Crystal; Method; Energy change in the hop [eV]
Ga diffusion step along Si⁰–Si²⁺–O for entry 32 of Si(001)–SiO2 interface model A (Si–Si separation of 2.36 Å, Si–O–Si angle of 142 degrees); r²SCAN (VASP, relaxed, arrangements: 3, force limit: 0.02, mesh: 4, spin orbit: False); -1.59
boron jump along Si(II)–Si(III)–O at the interface between Si(110) and SiO2 with a charge of +1 (model E, entry 42, Si–Si bond length 2.34 Å, Si–O–Si bond angle 141°); r²SCAN (VASP, on a learned potential's structure); 0.120